DFT results

Compound  Symmetry  System  Functional  Remark  Result  experiment
Fe₃GaB  Pm-3m, cubic  nonmagnetic calculation  GGA-PBEsol  -  unit cell dimension a 3.741 Å; volumetric mass density 7.866 g/cm^3; average nearest-neighbor distance 2.026 Å  -
hafnium zirconate (HfZrO₄)  Pc, monoclinic  under biaxial strain of -1% in the (100) plane  DFT-LDA  -  unit cell dimension a 5.103 Å; b 5.107 Å; unit-cell parameter c 5.168 Å; volumetric mass density 8.342 g/cm^3; average nearest-neighbor distance 2.057 Å; shortest O–neighbor distance in the first coordination shell 2.026 Å  -
MnFeNi₂  Pmm2, orthorhombic  -3.6% strain applied along the [100] axis  GGA-PBEsol  doubtful  unit cell dimension a 2.355 Å; b 7.261 Å; unit-cell parameter c 7.306 Å; volumetric mass density 9.097 g/cm^3; average nearest-neighbor distance 2.354 Å; shortest Fe–neighbor distance in the first coordination shell 2.355 Å  -
CaF2-type cobalt disilicide  -  +2.4% strain applied along the [111] axis  GGA-PBEsol  -  unit cell dimension a 5.332 Å; volumetric mass density 5.046 g/cm^3; average nearest-neighbor distance 2.302 Å; shortest Co–neighbor distance in the first coordination shell 2.302 Å; distance from Co to its farthest first-shell neighbor 2.329 Å; mean transverse normal strain -0.664 %  unstrained CoSi2 (CaF2 structure, Fm-3m): a = 5.356 Å (298 K); unstrained CoSi2 (cubic, Fm-3m): density = 4.954 g/cm³
Zr₄TiN₅  R-3m, rhombohedral  under biaxial strain of +1% in the (0001) plane  GGA-PBEsol  -  unit cell dimension a 3.211 Å; unit-cell parameter c 38.49 Å; volumetric mass density 6.998 g/cm^3; average nearest-neighbor distance 2.244 Å; shortest Zr–neighbor distance in the first coordination shell 2.260 Å; distance from Zr to its farthest first-shell neighbor 2.282 Å  -
AgIn₄AuSn₄  C2, monoclinic  under biaxial strain of +1.6% in the (010) plane  GGA-PBEsol  -  unit cell dimension a 6.527 Å; b 11.72 Å; unit-cell parameter c 6.465 Å; volumetric mass density 8.320 g/cm^3; average nearest-neighbor distance 2.845 Å; shortest Ag–neighbor distance in the first coordination shell 2.847 Å  -
hafnium(IV) selenide (HfSe₂)  P6₃/mmc, hexagonal  -  rVV10  -  unit cell dimension a 3.707 Å; unit-cell parameter c 13.02 Å; volumetric mass density 7.211 g/cm^3; average nearest-neighbor distance 2.728 Å  HfSe2 (P-3m1): density = 7.46 g/cm³
Na₂PbSnO₄  P-6m2, hexagonal  at 10 GPa  GGA-PBE  -  unit cell dimension a 3.872 Å; unit-cell parameter c 9.046 Å; volumetric mass density 6.163 g/cm^3; average nearest-neighbor distance 2.138 Å; shortest Pb–neighbor distance in the first coordination shell 2.235 Å; distance from Pb to its farthest first-shell neighbor 2.235 Å  -